DFT results

## tetragonal Ba3Tc2O7 (space group #139)
r2SCAN meta-GGA results
volume: 15 Å³ per atom

## tetragonal Mg5N2TeBr2 (space group #139)
r2SCAN+rVV10 results
bulk modulus: 38 GPa

## trigonal MgNbN2Cl (space group #164)
a learned potential, which relaxed it where DFT didn't results
volume, as a learned potential alone relaxes it: 15.33 Å³ per atom
formation energy, as a learned potential alone relaxes it: -1.194 eV per atom
energy above rivals, as a learned potential alone relaxes it: 204 meV per atom

## tetragonal LiLa2RuO6 (space group #86)
HSE06 hybrid DFT results
calculated least direct gap: 2.53 eV

## monoclinic CuFe2O2F4 (space group #14)
r2SCAN meta-GGA results
lead of the best altermagnetic order over the best other: 8.1 meV per magnetic atom
mean altermagnetic splitting: 0.079 eV
largest altermagnetic splitting: 0.31 eV

## rhombohedral NiMnAc2O6 (space group #148)
PBE+U results
largest atomic moment: 2.86 μB
magnetisation: 0.46 T
lead of parallel spins over the best other order: 37 meV per magnetic atom

## CrCl (space group P4/nmm)
r2SCAN+U results
energy of formation: -0.5 eV per atom

## orthorhombic PdPt2RhO6 (space group #65)
r2SCAN meta-GGA results
density: 10.11 g/cm³
energy above competing phases: 114 meV/atom
cohesive energy: 4.38 eV/atom